Simulation summary

amorphous Ga-Zn oxide (Ga:Zn = 2:1), O atom (neighbours Ga at 1.79 Å (which has 4 O), Ga at 1.95 Å (4 O), Zn at 1.99 Å (4 O); 2.53 Å from the defect) at an O vacancy holding one H (charge -1; as H on metal; the missing O was bonded to 3 Ga; nearest metals Ga at 1.5 Å, Ga at 2.0 Å, Zn at 2.7 Å, Ga at 2.8 Å and Zn at 3.4 Å) by LAK on r2SCAN geometries (remark: such values missed their lab check; a learned potential made the glass; metals trap two of the electrons) => C_Q(¹⁷O) 5.56 MHz, asymmetry η_Q of the quadrupole coupling tensor 0.50
α-cristobalite SiO2(101) surface with 4.9 single silanol groups per nm², band of the Si-O stretch of OH bonded to Si (mixed with the bend of OH bonded to Si; motion of the slab's own bonds; 2 modes per cell) at the reacting site after the step O-Mo(NMe2)3* → O-MoH(NMe2)2* + MeN=CH2 (earlier: Mo(NMe2)4 binds at O-H and loses NMe2 as HNMe2), 1.6 nm² cell by DFT-PBEsol (remark: the product may have lower forms) => mean bond length ⟨r⟩ of the stretching bonds 1.630 angstrom
NiSi2 in Fm-3m, Cu on Si's site by RPBE on r2SCAN geometries (remark: not checked against measurements) => solution energy of Cu relative to bulk Cu and bulk Si -0.29 eV
copper in Fm-3m, #225, free-standing (111) slab, 3.1 nm thick,, 15 atomic layers, with 9 O atoms/nm² adsorbed in an ordered layer on the top face by DFT-r2SCAN (remark: magnetic here, unlike the bulk, perhaps spuriously) => relaxed d_1,2 (top layer = 1) 2.103 angstrom, relaxed d_2,3 (top layer = 1) 2.063 angstrom, relaxed d_3,4 (top layer = 1) 2.074 angstrom
amorphous phase of MgAl2O4, one He atom by PBE0-D3(BJ) on r2SCAN+rVV10 geometries (remark: not checked against measurements; a learned potential made the glass) => solution energy at the most stable site (relative to the free gas, negative if bound, median of 5 cells) 0.18 eV
reaction dmap* → CH3CHCH2N(CH3)CH3* + O* on Al-terminated Ni2Al3(10-11), dmap: 1-dimethylamino-2-propoxide by rev-vdW-DF2 (remark: not checked against measurements) => reaction energy for separately adsorbed reactants and products -1.60 eV
α-Al2O3 in R-3c, Ga on Al's site next to interstitial O, charge -1, spin 1/2, about C1 symmetry, nucleus: O with 3 Al at 1.85 to 2.05 Å and 1 O at 1.86 Å, part of the defect, 1.86 Å from the atom with the most spin by DD-PBE0 on HSE06 geometries (remark: this charge is never the stable one) => isotropic ¹⁷O HFCC -73.9 MHz, ¹⁷O anisotropic hfi parameter (A∥ − a)/2 -80.1 MHz, ¹⁷O NQCC -6.29 MHz, spin-up minus spin-down electron count in the atom's Voronoi cell 0.448 electrons
single Co adatom at a close-packed step on the Pd(100) surface by RPBE (remark: the same calculation in r2SCAN+rVV10 missed its lab check on barriers; the slab's magnetism may be an artefact) => E_d on the upper terrace (hop mechanism) 0.913 eV, hop barrier for an adatom attached at the step's foot, moving along the step 0.616 eV, interlayer hopping barrier E_a, upper step edge → lower terrace 1.089 eV, E_ES (hopping), descent saddle relative to terrace saddle 0.252 eV, push-out barrier for step descent, from the upper edge 0.347 eV, excess energy of the exchange-descent transition state over the terrace-diffusion transition state -0.490 eV
splitting of adsorbed BH2N(C(CH3)(NCH3))(CH3) into surface-bound BH2 and N,N'-dimethylacetamidinate fragments on the (10-11) face of ruthenium, Me-amd: N,N'-dimethylacetamidinate by RPBE//rev-vdW-DF2 (remark: a lower, chelated state may have been missed) => activation energy (E_a) relative to the adsorbed reactant state 1.11 eV
aqueous conversion of [CeBr(H2O)8]³⁺ (tricapped trigonal prismatic, singlet) to [CeBr(H2O)7]³⁺ (square antiprismatic, singlet), balanced by liquid water by LC-ωPBE-D3(BJ)/SMD//B3LYP-D4 with no outer waters (remark: not checked against measurements) => standard-state Gibbs free energy change (25 °C) -3.8 kJ/mol
amorphous In-Ga-Zn oxide (In:Ga:Zn = 2:1:3), O atom (bonded to 1 In, 1 Ga and 1 Zn; 3.79 Å from the defect) (the lower in shift of 2 such) at interstitial H (charge +1; as a hydroxyl; nearest metals Zn at 2.5 Å, Zn at 2.5 Å, Zn at 2.6 Å, In at 2.7 Å and In at 3.2 Å) by DFT-r2SCAN (remark: not checked against measurements; a learned potential made the glass; includes a lasting rearrangement of the glass; without the cell's charged background, about 0.2 eV higher per unit of positive charge; with the core hole its sign may differ) => initial-state O 1s core-level binding energy shift relative to the O average in the defect-free film -0.23 eV, defect-induced initial-state shift in the O 1s binding energy of the same atom 0.10 eV
germanium, substitutional P impurity adjacent to a lattice vacancy (P_Ge–Vac_Ge), net spin 0 μB at charge -1 and 1 μB at charge -2 by DFT-HSE06 (remark: the spin is unsure; depends on the cell's size) => generalized coordinate change ΔQ, charge states -1/-2 2.73 amu^½ Å, peak atomic displacement for the -1/-2 charge-state pair 0.12 angstrom
reaction Ni(EtCp)2* → Ni(cyclo[C(CHCH3)CHCHCHCH])(EtCp)* + H* on Al/Ni-terminated NiAl(110) precovered with 11.0 H per nm², 1.64 nm² cell by harmonic transition-state theory on rev-vdW-DF2 (remark: this method missed its lab check on clean surfaces' barriers; may be too fast, as any rise to the separated fragments isn't counted) => 200 °C forward rate constant, log10(k/s⁻¹) 1.8, 300 °C forward rate constant, log10(k/s⁻¹) 3.7, 400 °C forward rate constant, log10(k/s⁻¹) 5.0, log10 of the reactive sticking probability at 300 °C, assuming no blocking by the layer -7.6
HfF4 (-111), reaction HfCl4* → Hf vacancy + HfCl4(g) at a top Hf atom (originally bonded to 6 F), 1.78 nm² cell by HSE06-D3(BJ)//r2SCAN+rVV10 (remark: not checked against measurements; a state may be metastable) => desorption energy (E_des) of the etch product 1.89 eV
breaking of the Si-N bond by F⁻(aq) in silicon nitride modeled as the cluster SiF3-N(SiH3)2, 6 further explicit waters, etchant at 1 mol/L, associative path by ωB97M-V/SMD//B3LYP-D4 (remark: this method missed its lab check; no saddle was found, so a constrained structure stands in for it) => electronic energy of TS1 (Si–F bond formation) relative to the isolated reactants -29.6 kJ/mol
amorphous gallium-zinc oxide (1:2 Ga:Zn), Zn atom (bonded to 4 O; 3.79 Å from the defect) at interstitial H (charge -1; as H on metal; nearest metals Zn at 1.6 Å, Zn at 1.6 Å, Ga at 3.0 Å, Zn at 3.5 Å and Zn at 3.6 Å) by DFT-r2SCAN (remark: not checked against measurements; a learned potential made the glass; usually not the lowest form at this charge; includes a lasting rearrangement of the glass; without the cell's charged background, about 0.2 eV higher per unit of positive charge; with the core hole its sign may differ) => initial-state Zn 1s core-level binding energy shift relative to the Zn average in the defect-free film 0.19 eV, defect-induced initial-state shift in the Zn 1s binding energy of the same atom 0.09 eV
amorphous gallium-zinc oxide (5:1 Ga:Zn), Ga atom (bonded to 5 O; 2.59 Å from the defect) at interstitial H (charge +1; as a hydroxyl; nearest metals Ga at 2.3 Å, Ga at 2.5 Å, Zn at 2.6 Å, Ga at 2.6 Å and Zn at 3.1 Å) by LAK on r2SCAN geometries (remark: such values missed their lab check; a learned potential made the glass) => ⁷¹Ga NMR quadrupolar coupling parameter C_Q -10.7 MHz
amorphous In-Zn oxide (In:Zn = 5:1), O atom (bonded to 3 In and 1 Zn; 3.01 Å from the defect) at interstitial H (charge -1; as a hydroxyl; nearest metals In at 2.6 Å, In at 3.0 Å, In at 3.0 Å, In at 3.3 Å and In at 3.3 Å) by LAK on r2SCAN geometries (remark: such values missed their lab check; a learned potential made the glass; the structure isn't a minimum in HSE06; it may ionize in a larger cell; metals trap two of the electrons, and in HSE06 such forms are almost never as stable as charge +1; includes a lasting rearrangement of the glass) => C_Q(¹⁷O) 1.28 MHz
CoSi2 in Fm-3m, free-standing 0.6 nm diameter [100] nanowire, 12 atoms per repeat, as Co4Si8, 300 K, current along the wire by DFT-r2SCAN (remark: not checked against measurements; partly reconstructed from the ideal cut; magnetic here, unlike the bulk, perhaps spuriously; another spin state competes; another spin state is nearly tied, and may conduct very differently) => ballistic-limit conductance (chemical potential shift Δμ = -0.2 eV) 1.10 G₀, ballistic-limit conductance (chemical potential shift Δμ = -0.1 eV) 0.441 G₀, ballistic-limit conductance (chemical potential shift Δμ = +0.1 eV) 0.327 G₀
zircon-type ZrSiO4, Si-site Al adjacent to O-site F (Al_Si–F_O), charge -1, spin 1/2, about Cs symmetry, nucleus: F with 1 Al at 1.74 Å and 2 Zr at 2.25 to 2.36 Å, part of the defect, 2.25 Å from the atom with the most spin by DFT-HSE06 => spin-up minus spin-down electron count in the atom's Voronoi cell 0.040 electrons, atomic p spin population ρ_p (PAW sphere) 0.005 electrons
amorphous InGaZnO_x (In/Ga/Zn molar ratio 1/4/1), O atom (bonded to 1 In and 3 Ga; 2.87 Å from the defect) at an O vacancy holding one H (charge -1; as H on metal; the missing O was bonded to 3 Ga and 1 Zn; nearest metals Ga at 1.5 Å, Ga at 1.8 Å, Zn at 2.2 Å, Ga at 2.4 Å and Zn at 3.4 Å) by HSE06 on r2SCAN geometries (remark: such values missed their lab check; a learned potential made the glass; it may ionize in a larger cell; metals trap two of the electrons, and in HSE06 such forms are almost never as stable as charge +1) => C_Q(¹⁷O) 2.97 MHz
BPSG with an atomic ratio B:P:Si = 3:2:14 (modeled as Si28B6P4O75), reaction B-O + HBr → B-Br + H-O of one molecule with one B-O bond, mean over 3 typical bonds by r2SCAN on r2SCAN+rVV10 geometries (remark: barely checked against measurements; the glass is a bond-switching model; probably about 0.2 eV too low, to judge by coupled cluster on molecules; at some sites the attacked bond doesn't fully break; at some sites a higher saddle may lie on the way) => reaction barrier measured from the free molecule and the empty glass 1.75 eV, ΔE‡ relative to the molecule's lowest minimum beside the bond 1.41 eV
monoclinic zirconium oxide, Zr-site Tc (Tc_Zr), net spin 2 μB at charge +1 and 3 μB at charge 0 by DD-r2SCAN => generalized coordinate change ΔQ, charge states +1/0 3.53 amu^½ Å, peak atomic displacement for the +1/0 charge-state pair 0.40 angstrom
the reactant complex of the gas-phase ligand exchange AlH(CH3)2 + SiH(CH3)3 → AlH2(CH3) + Si(CH3)4, singlet by PW6B95-D3(BJ)//ωB97X-D3(BJ) (remark: not checked against measurements) => relative enthalpy at 298 K (vs. separated reactants) -36.9 kJ/mol